DFT results

| Formula | Space group | System | Theory | Remark | Result |
|---|---|---|---|---|---|
| CdZnTe2 | P3m1, No. 156 | +1% equibiaxial strain in (0001) | DFT-PBE | without LO-TO splitting | ω_max(Γ) 163 cm^-1 |
| SrAl2TiO6 | P4/mmm, No. 123 | - | DFT (r2SCAN) | - | theoretical density 4.830 g/cm3; mean NN distance 1.960 Å; lattice parameter a 3.665 Å; lattice parameter c 7.307 Å; Ti-site bond length averaged over the 12 nearest neighbours 2.475 Å |
| K2WAgF6 | Fm-3m | - | SCAN | doubtful: a missing or small moment may come from starting with too little spin, or none | D(E) averaged from about 0.2 eV below to about 0.2 eV above EF 1.717 states/eV per atom |
| Mg3ZnO4 | Pm-3m, No. 221 | - | DFT-PBEsol | - | V/N 9.4 Å^3/atom |
| MgCdGeSiO6 | R3, No. 146 | +1.5% equibiaxial strain in (0001) | mBJ | - | electron band mass 0.39 m_0 |
| Cu3Al | Pmmn, No. 59 | -3% biaxial strain parallel to (001), zero out-of-plane strain | EAM (force field) | doubtful: it relaxed to a cell whose proportions differ from the given one's by over 8% | energy relative to the unstrained structure 35.70 meV/atom; avg. in-plane stress (+ = tension) -17.30 GPa |
| rocksalt lithium hydride | - | - | GW (G0W0@PBE) | - | computed lowest direct band-gap energy E_dir 4.814 eV |
| Ge2SbGaTe5 | P3m1 | at 1 GPa | DFT (LDA) | - | V/N 26.8 Å^3/atom |